## initially clean Cu(110) surface with S at a coverage of 2.8 × 10¹⁴ cm⁻², recoil ejection of S from the surface, topmost S, bonded to 5 Cu atoms of the slab, initial velocity along the outward normal, 0.72 nm² supercell, T = 0 K
r²SCAN molecular dynamics results
remark: this method missed its lab check on differences between elements' cohesive energies
energy threshold for recoil-induced ejection (E_thr): 5.45 eV
recoil threshold energy normalised by the frozen-atom removal energy: 1.05

## (-111) surface of monoclinic HfO2, hydroxylated with 2.3 terminal and 2.3 bridging OH groups per nm², after exchange of OH for Br at 0.8 per nm², recoil ejection of Hf from the surface, outward normal recoil of Hf (6 Hf-O, 1 Hf-Br surface bonds, depth 2.12 Å below the top atom), cell area 1.31 nm², 0 K
r²SCAN molecular dynamics results
remark: not checked against measurements; it passes close to another atom
Eth for ejection of Hf as HfBrO(OH): 21.6 eV

## initially clean Mo(100) surface with F at a coverage of 5.1 × 10¹⁴ cm⁻², recoil ejection of Mo from the surface, 0 K, 0.79 nm² cell, Mo kicked outward along the normal, 9 Mo-Mo and 1 Mo-F bonds to the surface, 1.48 Å below the topmost atom
r²SCAN molecular dynamics results
remark: this method missed its lab check on differences between elements' cohesive energies; r2SCAN probably overstates the slab's magnetism; it probably has to squeeze past another atom
energy threshold for recoil-induced ejection (E_thr): 6.91 eV
recoil threshold energy normalised by the frozen-atom removal energy: 1.02

## clean (100) surface of iridium, recoil ejection of Ir from the surface, topmost Ir atom kicked along the outward surface normal, bonded by 8 Ir-Ir bonds, 1.18 nm² supercell, T = 0 K
r²SCAN molecular dynamics results
remark: this method missed its lab check on differences between elements' cohesive energies
energy threshold for recoil-induced ejection (E_thr): 8.57 eV
recoil threshold energy normalised by the frozen-atom removal energy: 1.07